Formula & Symmetry & System & Theory & Remark & Result \\
\hline
gas-phase formation of CH$_{3}$Si(CH$_{3}$)$_{2}$SiH$_{3}$ and SiH$_{3}$CH$_{3}$ from Si(CH$_{3}$)$_{4}$ and Si$_{2}$H$_{6}$ by silylation & - & - & PW6B95-D3(BJ)//ωB97X-D3(BJ) & not checked against measurements & activation enthalpy ΔH‡ at 298 K for the singlet pathway from isolated reactants 328.8 kJ/mol \\
ZnEt2 adsorbed on fluorinated β-Ga2O3(010), with 2.9 terminal F and 8.7 bridging F per nm² & - & coverage 0.73 per nm², reacted: split into ZnC2H5 (on F) and C2H5 (on Ga), 1 Zn-C bond opened & HSE06-D3//r2SCAN+rVV10 & not checked against measurements; the surface is metastable, as it has a lower form; other products may be lower & adsorption energy with surface reaction, referenced to the gas-phase molecule (exothermic negative) -2.63 eV \\
α-quartz O$_{2}$Si & P3$_{2}$21 & Ar at an interstitial site ($\mathrm{Ar_{i}}$) & r2SCAN with HSE06 band edges & a lower state may be missing & stable dopant charge state q (the only one) 0.00 e \\
CH$_{3}$CH$_{2}$C* dissociation to CH$_{3}$CHC* + H* at the (0001) surface of ruthenium & - & - & rev-vdW-DF2 & this method missed its lab check & forward activation barrier from the adsorbed reactant 0.36 eV \\
the reaction AlH2Cl* → AlH2* + Cl* on Al-terminated RuAl(100) & - & - & rev-vdW-DF2 & this method puts whole depositions too far uphill & reaction energy for separately adsorbed reactants and products 0.20 eV \\
amorphous oxide of In and Ga in the atomic ratio 1:5 & - & Ga atom (neighbours O at 1.84, 1.87, 1.89, 1.94 and 2.10 Å; nearest metal Ga at 2.84 Å), defect-free, quenched sample 1 & r2SCAN ΔSCF & not checked against measurements; a learned potential made the glass & ΔBE(Ga 2p) relative to the Ga mean in the defect-free film -0.51 eV \\
OH-terminated amorphous Al$_{2}$O$_{3}$ (7.2 OH nm⁻²) & - & reaction OH* + ethanedithiol → C2H5S2* + H2O (ethanedithiol = 1,2-ethanedithiol), 1.11 nm² cell & ωB97M-V//r2SCAN+rVV10 & not checked against measurements; one patch of a glass that a learned potential made; the slab has a lower form & reaction energy before product desorption, relative to the separated reactants -0.76 eV; net reaction energy with reactants and products at infinite separation -0.22 eV; energy of desorption of the volatile product 0.54 eV \\
gaseous WFCl5⁺ & - & doublet, cation of: pentachlorofluorotungsten & ωB97X-D3(BJ) & - & θ$_{max}$(Cl–W–F) 172 degrees \\
monoclinic (P21/c) HfO2 & - & clamped to the polar phase's (101) plane at 0% biaxial strain, in its own lowest orientation & r2SCAN+rVV10 & the monoclinic phase is strongly distorted & density 9.873 g/cm^3; effective polar vibrational mode frequency 81 cm^-1 \\
amorphous In-Ga-Zn oxide (In:Ga:Zn = 4:1:1) & - & In atom (bonded to 5 O and 1 H; to 5 O without the defect; 2.37 Å from the defect) at interstitial H (charge -1; as H on metal; nearest metals Zn at 1.7 Å, In at 2.3 Å, In at 2.4 Å, In at 2.5 Å and In at 3.0 Å) & HSE06 on r2SCAN geometries & such values missed their lab check, which had only other elements; a learned potential made the glass; usually not the lowest form at this charge; includes a lasting rearrangement of the glass & C_Q (e²qQ/h) of ¹¹⁵In -179 MHz \\
gaseous SnMe3(OMe)⁺ & - & doublet, cation of: methoxotrimethyltin & ωB97X-D3(BJ) & - & zero-point energy E$_{ZP}$ 4.030 eV \\
lithium- and phosphorus-codoped wurtzite AlN, with 8.33% and 8.33% of cation sites occupied, respectively & - & stress-free, one quasi-random Al40Li4P4N48 cell, single domain & r2SCAN+rVV10 & not checked against measurements & elastic constant C$_{11}$ 356 GPa; elastic constant C$_{12}$ 125 GPa; elastic constant C$_{13}$ 100 GPa; elastic constant C$_{33}$ 296 GPa; elastic constant C$_{44}$ 110 GPa \\
insertion reaction MoO$_{2}$Cl$_{2}$ + SiCl$_{2}$ → MoO$_{2}$(SiCl$_{3}$)Cl in the gas phase & - & - & PW6B95-D3(BJ)//ωB97X-D3(BJ) & the same calculation in ωB97M-V missed its lab check on transition metals' reaction enthalpies; a species has a lower, rearranged form & 298 K reaction enthalpy -114.8 kJ/mol \\
tetragonal Bi$_{2}$Pd$_{2}$Sr & P4/nmm & r2SCAN structure & LAK & without dispersion, so weakly bound layers or chains may lie too far apart & (ρ₀λ)_a, constant mean free path 15.0 ×10⁻¹⁶ Ω m²; c-axis ρ₀λ figure of merit in the constant-mean-free-path approximation 54.7 ×10⁻¹⁶ Ω m²; ρλ (constant λ, from direction-averaged σ) 19.8 ×10⁻¹⁶ Ω m² \\
wurtzite Ga0.75Sc0.25N with compensating vacancies on 2.08% of the cation sites and compensating vacancies on 2.08% of the N sites & - & stress-free, one quasi-random Ga35Sc12N47 cell, single domain & r2SCAN+rVV10 & not checked against measurements & elastic constant C$_{11}$ 272 GPa; elastic constant C$_{12}$ 129 GPa; elastic constant C$_{13}$ 104 GPa; elastic constant C$_{33}$ 254 GPa; elastic constant C$_{44}$ 72 GPa \\
gas-phase electron-impact dissociative ionization MoF$_{2}$(NH$_{2}$) + e⁻ → F⁺ + MoF(NH$_{2}$) + 2e⁻ & - & - & PBE0-D3(BJ)//ωB97X-D3(BJ) & not checked against measurements & thermodynamic threshold (T = 0 K) 22.82 eV \\
SrRuO$_{3}$/t-BaTiO$_{3}$ (P4mm)/SrRuO$_{3}$ (001) junction with SrO-terminated electrodes at zero bias (short circuit) & - & 17 cation planes thick, ending in TiO2, cubic perovskite SrRuO3 strained to fit the film, abrupt single-domain model, with Zr in place of all the outermost cations at its top interface, polarized away from the top interface & PBEsol with a finer k-mesh on r2SCAN+rVV10 geometries & the same calculation in HSE06 missed its lab check; a band edge is near the Fermi level in r2SCAN+rVV10, so carriers may spill into the film & electron Schottky barrier height with polarization pointing away from the interface 0.63 eV; electron Schottky barrier height with polarization pointing toward the interface 0.10 eV; hole injection barrier at the electrode from which the polarization points away 1.18 eV; hole barrier height for polarization directed toward the interface 1.71 eV \\
bare (010) surface of NiSi (space group Pnma, b < a and b < c) & - & Mo atom (in Cl3MoO; bonded to O and 3 Cl, and to Si of the surface) of reacted MoOCl4 (split into Cl3MoO (on Ni and Si) and Cl (on Si)), coverage 0.89 per nm² & r2SCAN ΔSCF on r2SCAN+rVV10 geometries & not checked against measurements; the thin slab distorts; the surface is metastable, as it has a lower form; other products may be lower; less sure for a transition metal in a compound & Mo 3d5/2 binding energy shift vs. gaseous MoOCl$_{4}$ (reference Mo bonded to O and 4 Cl) after adding the work function of the surface without the adsorbate -6.79 eV; initial-state part of the Mo 3d5/2 shift (relative to Mo bonded to O and 4 Cl in gaseous MoOCl4, after adding the adsorbate-free surface's work function) -3.21 eV; final-state (screening) part of the Mo 3d5/2 shift (relative to Mo bonded to O and 4 Cl in gaseous MoOCl4, after adding the adsorbate-free surface's work function) -3.58 eV \\
an isolated pair of neutral Rh and Ag atoms & - & lowest electronic state found, classical scattering by the repulsive part of the potential, by centre-of-mass energy & scalar-relativistic r2SCAN & not checked against measurements & elastic momentum-transfer cross section Q$_{m}$ at 100 eV 4.97 Å²; elastic momentum-transfer cross section Q$_{m}$ at 300 eV 3.19 Å²; elastic momentum-transfer cross section Q$_{m}$ at 1000 eV 1.84 Å²; elastic momentum-transfer cross section Q$_{m}$ at 3000 eV 1.02 Å² \\
Si-terminated IrSi(011) slab (axes b < a < c) carrying adsorbed I2 & - & - & detailed balance with unit sticking on optB88-vdW//rev-vdW-DF2 & the same calculation in rev-vdW-DF2 missed its lab check on binding energies; some starts fell apart, so it may be short-lived & base-10 logarithm of the desorption rate constant in s⁻¹ at 200 °C 4.4; base-10 logarithm of the desorption rate constant in s⁻¹ at 300 °C 6.2; base-10 logarithm of the desorption rate constant in s⁻¹ at 400 °C 7.5 \\
amorphous InGaZnO$_{4}$ & - & O atom (bonded to 2 In and 2 Ga; 3.56 Å from the defect) at an O vacancy (charge +2; the missing O was bonded to 1 In, 1 Ga and 1 Zn; nearest metals In at 2.1 Å, Zn at 2.2 Å, Ga at 2.4 Å, Zn at 2.9 Å and Zn at 3.0 Å) & LAK on r2SCAN geometries & such values missed their lab check; a learned potential made the glass & NQCC C_Q for ¹⁷O -3.40 MHz \\
bare Cu2O(111) & - & ordered monolayer of the phosphonic acid C2H7O3P (R-PO(OH)2 → RPO3H* + H*, R = ethyl, H* on a surface anion) & BEEF-vdW on rev-vdW-DF2 geometries & not checked against measurements; a non-stoichiometric surface may be more stable; a small difference, which magnifies errors; at one density or more, not every molecule is bonded to the surface; at one density or more, protons moved, so the layer isn't quite the equation's product; at one density or more, includes a rearrangement of the surface & incremental reaction energy per added molecule (3.23 → 4.84 nm⁻², negative if exothermic) -0.7 eV \\
a-InGaZnO (In:Ga:Zn = 1:1:4) & - & O atom (bonded to 1 Ga and 2 Zn; 3.87 Å from the defect) at an O vacancy (charge +2; the missing O was bonded to 4 Zn; nearest metals Zn at 2.0 Å, Zn at 2.1 Å, Zn at 2.2 Å, Zn at 2.8 Å and Zn at 3.3 Å) & LAK on r2SCAN geometries & such values missed their lab check; a learned potential made the glass & NQCC C_Q for ¹⁷O 3.61 MHz \\
gas-phase dissociative electron attachment e⁻ + TiCpMe2 → TiMe2⁻ + Cp & - & - & r2SCAN-D4//ωB97X-D3(BJ) & not checked against measurements & thermodynamic threshold (T = 0 K) 3.54 eV \\
hexagonal GaN & P6$_{3}$mc & wurtzite structure, in biaxial tension in (10-10), equal strains in the plane, free along its normal & r2SCAN & - & effective elastic constant of the slowest sound wave at a biaxial strain of 8% 57.6 GPa; effective elastic constant of the slowest sound wave at a biaxial strain of 12% 45.0 GPa \\
amorphous oxide of In and Ga in the atomic ratio 3:1 & - & O atom (bonded to 3 In and 1 Ga at 1.89 to 2.36 Å), defect-free, quenched sample 2 & HSE06 on r2SCAN geometries & such values missed their lab check; a learned potential made the glass & NQCC C_Q for ¹⁷O -2.56 MHz \\
TiSi2 & Fddd & (111) surface, C54 structure, axes b < a < c, 18.6 Å slab, relaxed in the 1×1 cell, cut between atomic planes 0.28 Å apart, with Si outermost on both sides, for the Ti atom 0.95 Å below the outermost atom & r2SCAN & - & outward relaxation relative to the bulk-terminated position -0.01 Å; in-plane displacement from the bulk position 0.07 Å; q$_{Bader}$ 1.22 e; shortest Ti-Si interatomic distance 2.489 Å \\
bare Ru(0001) versus amorphous Si3N4 with 4.3 F and 4.3 NH per nm² & - & initial uptake of tricarbonyl(trimethylenemethane)ruthenium after the inhibitor (dimethylamino)trimethylsilane (100 Pa; a layer with a one-molecule gap in each cell wherever it stays), precursor at 10 Pa & transition-state theory on optB88-vdW//r2SCAN+rVV10 (no better than guessing on published processes) & r2SCAN+rVV10 missed its lab check on sticking probabilities; first steps on ideal surfaces, not a film's selectivity; one patch of a glass that a learned potential made; the limits are for a further step that takes 1 s or no time; the slab has a lower form; this approach missed its lab check on selectivity; uptake on Ru(0001) may be too high; uptake on fluorinated Si3N4 may be too low & lower limit of log10 of the uptake rate on Ru(0001) over that on fluorinated Si3N4 (250 °C) 10.9; lower limit of log10 of the uptake rate on Ru(0001) over that on fluorinated Si3N4 (350 °C) 9.9; upper limit of log10 of the uptake rate on Ru(0001) over that on fluorinated Si3N4 (250 °C) 13.4; upper limit of log10 of the uptake rate on Ru(0001) over that on fluorinated Si3N4 (350 °C) 12.7 \\
dissociation of SiClBr into SiBr and Cl in the gas phase & - & - & CCSD(T)//ωB97X-D3(BJ) & not checked against measurements & bond cleavage energy at 0 K 4.34 eV \\
the aqueous cleavage of the Si-C bond of Si(OH)3-CH2NH2 (a cluster model of a low-k film, as made or after a plasma) by OH⁻ & - & 3 further explicit waters, etchant at 1 mol/L, associative path & LC-ωPBE-D3(BJ)/SMD//B3LYP-D4 & this method missed its lab check & activation free energy at 25 °C (largest rise from the reactants or any earlier minimum) 107.7 kJ/mol; decadic logarithm of the Eyring–Polanyi rate per bond in s⁻¹ at 25 °C with etchant at 1 mol dm⁻³ -6.1 \\
p(2×1)-O/Mo(110) (0.5 ML, threefold hollow) & - & C atom (bonded to H, 2 C and Co; one of 5 alike) of intact adsorbed CoCp(CO)2, coverage 0.89 per nm² & PBEsol ΔSCF on r2SCAN+rVV10 geometries & its lab check passed, but had no case like this & binding energy E$_{b}$ of the carbon 1s level with respect to the Fermi energy after calibration to one experimental line 284.42 eV \\
a-InGaZnO (In:Ga:Zn = 2:1:3) & - & O atom (bonded to 1 In and 3 Zn; 3.74 Å from the defect) at interstitial H (charge -1; as a hydroxyl; nearest metals In at 2.5 Å, Zn at 2.7 Å, In at 2.8 Å, In at 2.8 Å and In at 3.1 Å) & r2SCAN & such values missed their lab check; a learned potential made the glass; it may ionize in a larger cell; metals trap two of the electrons, and in HSE06 such forms are almost never as stable as charge +1; includes a lasting rearrangement of the glass; the sign means little, as η is near 1 & NQCC C_Q for ¹⁷O 2.06 MHz; electric field gradient asymmetry parameter 0.95 \\